First-principles data

r2SCAN ΔSCF run on In-Zn-O in the amorphous phase (In:Zn at. ratio 2:1), O atom (of those within 4 Å) whose 1s level changes most at an O vacancy (charge 0) (remark: not checked against measurements; a learned potential made the glass; some sites may ionize in a larger cell; some sites aren't minima in HSE06; some sites include a lasting rearrangement of the glass) finished: mean O 1s binding energy of 23 sites minus that of all O atoms in the defect-free film = -0.10 eV, XPS binding-energy shift of O 1s from the oxygen average in the defect-free film (lowest value among 23 sites) = -0.92 eV, maximum ΔE_B(O 1s) over 23 sites, referenced to the mean for O in the defect-free film = 0.40 eV, 1σ scatter in ΔE_B(O 1s) over 23 sites = 0.29 eV, O 1s ⟨ΔE_b⟩ over the 7 sites with bonds to 3 In (zero at the mean O binding energy of the film without defects) = -0.25 eV, ΔE_B(O 1s) averaged over the 6 sites with a first coordination shell of 3 In and 1 Zn, measured from the mean O value in the film without defects = 0.14 eV
HSE06 ΔSCF on r2SCAN geometries run on In-Zn-O in the amorphous phase (In:Zn at. ratio 1:5), O atom (neighbours Zn at 1.91 Å (which has 3 O), Zn at 2.07 Å (4 O), Zn at 2.14 Å (4 O), In at 2.14 Å (5 O); 2.35 Å from the defect) at an O vacancy (charge +2; the missing O was bonded to 1 In and 3 Zn; nearest metals Zn at 1.7 Å, Zn at 1.9 Å, Zn at 2.5 Å, In at 2.7 Å and Zn at 3.3 Å) (remark: not checked against measurements; a learned potential made the glass; includes a lasting rearrangement of the glass; without the cell's charged background, about 0.2 eV higher per unit of positive charge) finished: ΔE_B(O 1s) with respect to the pristine-film O average = 0.83 eV
HSE06 ΔSCF on r2SCAN geometries run on amorphous Ga-Zn oxide (Ga:Zn = 2:1), hydroxyl's O at an O vacancy holding two H (charge +2) (remark: a learned potential made the glass; without the cell's charged background, about 0.2 eV higher per unit of positive charge; some sites include a lasting rearrangement of the glass) finished: mean O 1s binding energy of 8 sites minus that of all O atoms in the defect-free film = 1.82 eV, XPS binding-energy shift of O 1s from the oxygen average in the defect-free film (lowest value among 8 sites) = 0.66 eV, maximum ΔE_B(O 1s) over 8 sites, referenced to the mean for O in the defect-free film = 2.22 eV
PBEsol ΔSCF on HSE06 geometries run on SiO₂ layer on the (110) surface of silicon, O atom (bonded to 2 Si at 1.61 to 1.65 Å with an angle of 152°; 3.4 Å from the defect's centre; 0.4 Å into the amorphous SiO2 from the interface) at interstitial O (charge 0; 0.7 Å into the Si from the interface) in a stack (remark: atoms' shifts narrowly missed their lab check; one small model of the interface) finished: O 1s core-level shift with respect to the mean binding energy in the interior of a-SiO₂ without the defect = -0.93 eV, O 1s core-level shift in the initial-state approximation, relative to the average for atoms inside the amorphous SiO₂ in the absence of the defect = 0.07 eV, final-state contribution to the O 1s core-level shift relative to the mean line inside defect-free amorphous SiO₂ = -1.00 eV
HSE06 ΔSCF on r2SCAN geometries run on amorphous oxide with a metal composition of In:Ga:Zn = 1:2:1, O atom (neighbours Ga at 1.86 Å (which has 4 O), Zn at 2.08 Å (4 O), In at 2.15 Å (6 O), In at 2.42 Å (6 O); 2.62 Å from the defect) at an O vacancy holding one H (charge +1; as H on metal; the missing O was bonded to 1 In and 2 Ga; nearest metals Ga at 1.8 Å, In at 2.3 Å, Zn at 2.8 Å, Zn at 2.8 Å and Zn at 3.1 Å) (remark: not checked against measurements; a learned potential made the glass; without the cell's charged background, about 0.2 eV higher per unit of positive charge) finished: ΔE_B(O 1s) with respect to the pristine-film O average = -0.04 eV
HSE06 ΔSCF on r2SCAN geometries run on amorphous InGaZnO₄ with a low mass density of 4.75 g cm⁻³, O atom (of those within 4 Å) whose 1s level changes most at an O vacancy holding two H (charge 0) (remark: not checked against measurements; a learned potential made the glass; some sites include a lasting rearrangement of the glass) finished: mean O 1s binding energy of 10 sites minus that of all O atoms in the defect-free film = -0.12 eV, XPS binding-energy shift of O 1s from the oxygen average in the defect-free film (lowest value among 10 sites) = -0.89 eV, maximum ΔE_B(O 1s) over 10 sites, referenced to the mean for O in the defect-free film = 0.63 eV, 1σ scatter in ΔE_B(O 1s) over 10 sites = 0.43 eV
HSE06 ΔSCF on r2SCAN+rVV10 geometries run on bare β-Si3N4(0001), O atom (in CO; bonded to C) of reacted Mo(CO)6 (split into C5MoO5 (on N and Si) and CO (on N and Si)), coverage 0.67 per nm² (remark: not checked against measurements; the surface is metastable, as it has a lower form; other products may be lower; less sure, as electrons probably drifted into a level that the hole pulls down) finished: ΔE_B(O 1s) vs. O bonded to C in gas-phase molybdenum hexacarbonyl = -3.08 eV
HSE06 ΔSCF run on amorphous Al₂O₃ film on amorphous In₃GaZn₂O₈, O atom (bonded to 3 Al at 1.83 to 2.13 Å and 1 In at 2.36 Å; 2.3 Å from the defect's centre; 2.0 Å into the amorphous Al2O3 from the interface) at an O vacancy (charge 0; 1.2 Å into the amorphous Al2O3 from the interface) in a stack (remark: atoms' shifts narrowly missed their lab check; one small model of the interface) finished: O 1s core-level shift with respect to the mean binding energy in the interior of a-Al₂O₃ without the defect = 0.30 eV
r2SCAN ΔSCF on HSE06 geometries run on HfO₂ layer on the (001) surface of silicon, O atom (bonded to 3 Hf at 2.02 to 2.07 Å; 3.2 Å from the defect's centre; 3.6 Å into the amorphous HfO2 from the interface) at a Si dangling bond (backed by two Si and one O) with added NH2 (charge 0; 0.4 Å into the amorphous HfO2 from the interface) in a stack (remark: atoms' shifts narrowly missed their lab check; one small model of the interface) finished: O 1s core-level shift with respect to the mean binding energy in the interior of a-HfO₂ without the defect = -0.45 eV
r2SCAN ΔSCF run on amorphous oxide with a metal composition of In:Ga:Zn = 2:3:1, O atom (of a hydroxyl; neighbours Ga at 1.88 Å (which has 4 O), Ga at 1.95 Å (5 O); H at 1.011 Å; 1.01 Å from the defect) at interstitial H (charge +1; as a hydroxyl; nearest metals Ga at 2.3 Å, Ga at 2.5 Å, Ga at 2.5 Å, Ga at 2.9 Å and Zn at 3.0 Å) (remark: a learned potential made the glass; includes a lasting rearrangement of the glass; without the cell's charged background, about 0.2 eV higher per unit of positive charge) finished: ΔE_B(O 1s) with respect to the pristine-film O average = 1.14 eV
HSE06 ΔSCF on r2SCAN geometries run on hexagonal lanthanum(III) oxide (P3̄m1), Bi-on-La substitution (Bi_La), charge 0, atom: O with 1 Bi at 2.20 Å and 3 La at 2.41 Å, 2.2 Å from the defect (remark: such values missed their lab check) finished: O 1s binding energy shift with respect to the corresponding site in the pristine bulk = 0.38 eV, O 1s core-level binding energy shift relative to the average over O sites in the perfect crystal = 0.51 eV
HSE06 ΔSCF run on a-Al₂O₃ on bixbyite-type In₂O₃(001), O atom (bonded to 3 Al at 1.73 to 1.94 Å; 2.1 Å from the defect's centre; 2.4 Å into the amorphous Al2O3 from the interface) at an O vacancy (charge +2; 1.9 Å into the amorphous Al2O3 from the interface) in a stack (remark: atoms' shifts narrowly missed their lab check; one small model of the interface; includes a wider rearrangement of the stack; includes this model's interface dipole) finished: core-level O 1s binding-energy shift (relative to the mean line inside the bixbyite In2O3 without the defect) = 1.52 eV